When ZnGa₆SiN₈ (P4̄2m) (+1.2% [110]/[001] shear strain) is calculated with GFN1-xTB (tight binding), the strain energy E_s is 0.338 meV/atom and the shearing stress (τ) is 0.714 GPa.
When ZrSi₂C₃ (P6₃mc) is calculated with PET-MAD-S 1.6 (machine-learned potential), the ΔH_f is -0.11 eV/atom.
We ran PBE on a sheet of VSnSe4 (remark: doubtful) and found that its magnetic moment per atom is 0.13 μB per atom.
We ran r2SCAN on ZnTaN₂ (P6̄m2) and found that its mean density of states in a window of roughly ±0.2 eV centred on E_F is 0.454 states/eV per atom and its average Fermi velocity is 3.407 10⁵ m/s.